La2Pt3ZnGa4 (P-4m2)
functional: DFT (r2SCAN)
average volume per atom: 20 A^3/atom

LiCdInCl6 (P-31c)
functional: DFT (r2SCAN)
ΔE_f: -1.5 eV atom⁻¹

Ca2MgFe(CO3)4 (P-1)
functional: r2SCAN+U shifted to the HSE06 gap
refractive index in the long-wavelength limit: 1.69
high-frequency dielectric constant ε_∞: 2.85
n at 589 nm: 1.71
birefringence in the long-wavelength limit: 0.200
double refraction for 589 nm light: 0.212
Abbe number V_d: 53

LaZnInSe3 (Cmcm)
functional: r2SCAN+rVV10
modulus of the zinc nuclear quadrupole coupling e²Qq/h: 10.1 MHz
highest-frequency Zn NQR line: 3.02 MHz
indium electric field gradient (V_zz): -1.82 ×10²¹ V/m²
η of the EFG at In: 0.37
modulus of the indium nuclear quadrupole coupling e²Qq/h: 33.9 MHz
highest-frequency In NQR line: 5.59 MHz